Calculated properties

OsScCaO6 in P-31c, trigonal | DFT (r2SCAN) | m(Os) 0.47 μ_B
BiRa2At in R-3m, rhombohedral | r2SCAN shifted to the HSE06 gap + SOC | theoretical absorption onset energy minus bandgap 0.18 eV | lowest photon energy with direct absorption coefficient α_dir ≥ 10 μm⁻¹ 1.62 eV | 589 nm absorption coefficient due to k-conserving transitions 15 per μm | η_max of an ideal 0.5 μm thick solar cell (direct transitions only) 20.0 %
HfCrIr2 in P4/mmm | DFT (r2SCAN) | enthalpy of formation -0.69 eV atom⁻¹
Ba2TiNbS6 in R-3m | DFT (r2SCAN) | 5p orbital population per Ba atom (occupied states) 6.0 | mean energy of the filled barium 5p states measured from the valence band edge -13.20 eV | 3d orbital population per Ti atom (occupied states) 2.7 | 4d orbital population per Nb atom (occupied states) 3.9 | 3p orbital population per S atom (occupied states) 4.9 | mean energy of the filled sulfur 3p states measured from the valence band edge -2.95 eV
ZnCu3Ba4 in Pmm2, orthorhombic | DFT (r2SCAN) | Ba 5d PDOS at EF (states/eV/Ba atom) 0.92 | Cu 3d PDOS at EF (states/eV/Cu atom) 0.047 | Zn 3d PDOS at EF (states/eV/Zn atom) 0.006
AlGaMn4C2 in P-6m2, hexagonal | DFT (r2SCAN) | avg. Bader vol. (Mn) 10.5 Å3 | avg. Bader vol. (Ga) 16.1 Å3 | avg. Bader vol. (Al) 13.8 Å3 | avg. Bader vol. (C) 9.2 Å3
In2TlCsBr8 in I-4, tetragonal | r2SCAN+rVV10 shifted to the HSE06 gap | zero-frequency electronic refractive index 1.86 | electronic contribution to the dielectric constant 3.45 | refractive index n (λ = 589 nm) 1.91 | static electronic birefringence 0.007 | birefringence at a wavelength of 589 nm 0.007 | reciprocal dispersive power 21
Pb2RaP2 in R-3m, rhombohedral | r2SCAN+rVV10 | volume per atom 30.9 Å^3/atom
Ga2Au5La in Immm, orthorhombic | DFT (r2SCAN) | unscreened plasma energy of the conduction electrons 4.68 eV | smallest principal value of unscreened ħω_p 4.24 eV | lowest bulk plasmon energy 10.94 eV | plasmonic figure of merit −ε′/ε″ at 633 nm 0.72 | total solar absorptance of an opaque surface 34 % | T_lum (film thickness 10 nm) 29 %
Bi4Ni4Zr3 in I-42m, tetragonal | DFT (r2SCAN) | ratio of bulk modulus to shear modulus 1.79 | longitudinal sound velocity 4.38 km s⁻¹ | vt 2.48 km s⁻¹ | mean sound velocity vm 2.75 km s⁻¹ | Debye temp. 295 K | glass limit of κ_lat 0.67 W m⁻¹ K⁻¹
RaNb5O8 in P4/m | DFT (r2SCAN) | real part of the dielectric function at 633 nm 10 | imaginary part of the dielectric constant at a wavelength of 633 nm 13
Ga2Pt2La in I4/mmm, tetragonal | DFT (r2SCAN) | avg. Bader vol. (La) 21.5 Å3 | avg. Bader vol. (Pt) 22.9 Å3 | avg. Bader vol. (Ga) 15.3 Å3
C20H12CuN2O4 in C2/c, monoclinic | r2SCAN+rVV10 | ΔE_hull 211 meV/atom | cohesion energy 5.50 eV atom⁻¹ | crystallographic density Dx 1.77 g/cm^3
SnMgTl2Cl6 in P2_1/c, monoclinic | r2SCAN+rVV10 | volume per atom 27.3 Å^3/atom
Cr5CsS8 in C2/m, monoclinic | r2SCAN shifted to the HSE06 gap | zero-frequency electronic refractive index 2.84 | electronic contribution to the dielectric constant 8.09 | refractive index n (λ = 589 nm) 3.34 | static electronic birefringence 0.153 | birefringence at a wavelength of 589 nm 0.154 | lowest photon energy with direct absorption coefficient α_dir ≥ 1 μm⁻¹ 2.23 eV
MnBiS2Cl in Pnma, orthorhombic | DFT (r2SCAN) | enthalpy of formation -0.94 eV atom⁻¹
Sm3Pt7Sb4 in C2/m | DFT (r2SCAN) | 5p orbital population per Sb atom (occupied states) 3.4 | EF-referenced center of mass of the occupied Sb 5p partial DOS -4.11 eV
AuSr2N in R3m, rhombohedral | hybrid DFT (HSE06) | theoretical E_gap 1.17 eV
NpSrK2Cl8 in P2/m, monoclinic | r2SCAN+rVV10 | net magnetic moment μ 0.25 μB/atom
monoclinic TlGaSe2 in C2/c | r2SCAN+rVV10 | theoretical E_gap 1.52 eV; vs experiment: band gap 1.93 eV
AlGa2Pd5Ca2 in P4/mbm, tetragonal | DFT (r2SCAN) | interband contribution to ε2 at 0.5 eV 105 | interband contribution to ε2 at 0.75 eV 61 | interband contribution to ε2 at 1 eV 39 | interband contribution to ε2 at 1.25 eV 29 | interband contribution to ε2 at 1.5 eV 23 | interband contribution to ε2 at 2 eV 11
AgPd8Si2 in Immm, orthorhombic | DFT (r2SCAN) | interband contribution to ε2 at 3 eV 10 | interband contribution to ε2 at 5 eV 5.0
InRuY in P2_1/m, monoclinic | DFT (r2SCAN) | volume per atom 21.1 Å^3/atom
AlMnCu2Se4 in I-42m, tetragonal | DFT (r2SCAN) | zz component of the Se electric-field-gradient tensor in its principal axis system 6.66 ×10²¹ V/m² | electric field gradient asymmetry η at the selenium nucleus 0.40
PtMnBa2O6 in P-3m1, trigonal | r2SCAN+U | 2p orbital population per O atom (occupied states) 5.0 | mean energy of the filled oxygen 2p states measured from the valence band edge -2.81 eV
Np2UNa3N6 in C2/m, monoclinic | DFT (r2SCAN) | U-site μ_spin magnitude (incl. SOC) 0.18 μ_B | Np-site μ_spin magnitude (incl. SOC) 2.07 μ_B | total spin moment M_spin with spin–orbit coupling (SOC) 4.65 μB per formula unit
SnZn2Rh4Mg in R-3m, rhombohedral | DFT (r2SCAN) | total DOS at the Fermi energy calculated with SOC 0.30 per eV per atom
In4AtBr3 in Cmmm, orthorhombic | r2SCAN+rVV10 | average partial charge on indium by Bader partitioning 0.67 e | average partial charge on astatine by Bader partitioning -0.54 e | average partial charge on bromine by Bader partitioning -0.72 e
In3Pd4Sc in I4/mmm, tetragonal | DFT (r2SCAN) | enthalpy of formation -0.73 eV atom⁻¹
paulmooreite (Pb2As2O5) | DFT (r2SCAN) | shortest As–O distance 1.74 Å | shortest Pb–O distance 2.29 Å
Ru6NiNb5 in Immm, orthorhombic | DFT (r2SCAN) | interband contribution to ε2 at 0.5 eV 67 | interband contribution to ε2 at 0.75 eV 45 | interband contribution to ε2 at 1 eV 41 | interband contribution to ε2 at 1.25 eV 35 | interband contribution to ε2 at 1.5 eV 37 | interband contribution to ε2 at 2 eV 37
Ni12Y in I4/mmm, tetragonal | DFT (r2SCAN) | distance between nearest nickel atoms 2.32 Å | shortest Y–Ni distance 2.90 Å